DFT results

- Ta2VFeCo2 (space group C2/m): hybrid DFT (HSE06) DOS near EF (about ±0.4 eV) 0.725 states/eV per atom, modulus of rigidity (Hill average) 96.69 GPa, VRH-averaged elastic modulus E 258.3 GPa, largest normal-mode wavenumber at the simulation cell's Brillouin-zone center 364.6 cm⁻¹, Hill-averaged Poisson ratio 0.336, polycrystalline longitudinal sound velocity 5.560 km/s
- AuPt (space group Pmmn): AM05 DOS near EF (about ±0.2 eV) 0.960 states/eV per atom, mean Fermi velocity ⟨vF⟩ 3.643 10⁵ m/s